TiN (100), bare, reaction [CHO2]* + Mo(CO)6 → [CHO2]Mo(CO)5* + CO at a full inhibitor layer of HCOOH (bound by HCOOH → CHO2* + ½ H2; 5.6 per nm²), 1.78 nm² supercell, gas pressure 10 Pa / transition-state theory on rev-vdW-DF2//r2SCAN+rVV10 (remark: not checked against measurements; from a constrained structure, not a true saddle; with estimated vibrations) / log10 of the reverse rate constant in s⁻¹ at 250 °C: 6.4 / log10 of the reactive uptake coefficient at 250 °C: -22.1
bare Cu(111) surface, reaction [C4H9N]H* + RuO4 → [C4H9N]ORuO2(OH)* at a full inhibitor layer of butylamine (bound by BuNH2 → C4H10N* + ½ H2; 6.1 per nm²), 1.48 nm² supercell, gas pressure 10 Pa / transition-state theory on rev-vdW-DF2//r2SCAN+rVV10 (remark: not checked against measurements; an unconfirmed saddle; with estimated vibrations) / log10 of the reverse rate constant in s⁻¹ at 250 °C: -0.7
bare Ru(0001) surface, reaction Hf(MeCp)2Me(OMe) → C14H19HfO* + H* (by C-H scission; Hf(MeCp)2Me(OMe) = methoxo(methyl)bis(methylcyclopentadienyl)hafnium), 1.01 nm² supercell, gas pressure 10 Pa / transition-state theory on optB88-vdW//r2SCAN+rVV10 (remark: r2SCAN+rVV10 missed its lab check on sticking probabilities; crowded by its periodic images; other bonds change too) / log10 of the reverse rate constant in s⁻¹ at 250 °C: 4.9 / log10 of the reactive uptake coefficient at 250 °C: 0.0
O-precovered W(110) (θ = 0.5 ML, threefold hollows, 2×1 structure), reaction [C4H9S]* + MoCl5 → Cl* + [C4H9S]MoCl4 at a full inhibitor layer of butanethiol (bound by BuSH → C4H9S* + ½ H2; 5.3 per nm²), 1.70 nm² supercell, gas pressure 10 Pa / transition-state theory on r2SCAN+rVV10 (remark: not checked against measurements; a higher saddle may lie on the way; an inhibitor lifts off the surface, over an unknown barrier; each molecule is taken to wait as the bound ion; from a constrained structure, not a true saddle; with estimated vibrations) / log10 of the reverse rate constant in s⁻¹ at 400 °C: 0.3 / log10 of the reactive uptake coefficient at 400 °C: -6.2